Computed values

Ta (Im-3m), Zr substituting for Ta, 12.5% Zr by r²SCAN -> average DOS within approximately ±0.4 eV of the Fermi level 1.337 states/eV per atom
Co2PAs (Pmn21) by PBEsol -> mean atomic volume 12.0 Å^3/atom
Ba$_2$ZrSnO$_6$ (barium zirconium tin oxide) (P4/mmm, tetragonal), neutral H$_{\mathrm{i}}$, 30-atom host supercell by r²SCAN -> greatest distance moved by any host atom 0.165 Å
ScAlN2 (P3m1), (11-20) surface, 10.0 Å film by WC (remark: doubtful: it includes the strain energy of another functional's geometry) -> surface formation energy 1.64 J m-2
ordered Hf$_{0.75}$Zr$_{0.25}$O$_2$ (I-42m, tetragonal), neutral O$_{\mathrm{i}}$, 24-atom host supercell by PBEsol -> greatest distance moved by any host atom 0.646 Å
PtNiSi (platinum nickel silicide) (F-43m, cubic), Pd$_{\mathrm{Pt}}$, substitution level 1/8 by PBEsol -> a 5.478 Å, ⟨d$_{NN}$⟩ (dopant site, 4-fold coordination) 2.377 Å, ΔV$_{atom}$/V$_{atom}$ -0.069 %
TiMoC (titanium molybdenum carbide) (P3m1, trigonal) by PBE (remark: doubtful: it includes the strain energy of another functional's geometry) -> heat of formation -0.51 eV atom⁻¹
B1 N1 (Fmm2, orthorhombic), neutral V$_{\mathrm{B}}$, 24-atom simulation cell, +0.75% equibiaxial strain parallel to (010) by LDA (remark: doubtful: the moment doesn't fit the electron count, so bands are partly filled on this k-mesh) -> total magnetic moment per cell 2.5 μB, largest atomic spin magnetic moment 0.421 μB
ordered HfS$_{1.5}$Se$_{0.5}$ (P3m1, trigonal), neutral V$_{\mathrm{S}}$ (site 2 of 3), 24-atom host supercell by PBE+D3(BJ) (remark: doubtful: the moment doesn't fit the electron count, so bands are partly filled on this k-mesh) -> total magnetic moment per cell 1.124 μB, largest atomic spin magnetic moment 0.125 μB
Ru-Ni-Al compound RuNi$_6$Al$_7$ (P4/mmm, tetragonal) by LDA (VWN) -> average DOS within approximately ±0.4 eV of the Fermi level 0.443 states/eV per atom
As2 Ga2 In1 P1 (P3m1, trigonal), Si$_{\mathrm{Ga}}$ (next to 1 As and 3 P), doped with 25% silicon by PBE+D3 (remark: doubtful) -> total magnetic moment per cell 0.097 μB, largest atomic spin magnetic moment 0.061 μB
(0 0 1) Ni surface, 3.5 Å thick by PBEsol -> E$_{vac}$ − E$_F$ 5.13 eV [measured: work function = 5.22 eV ((001) face)]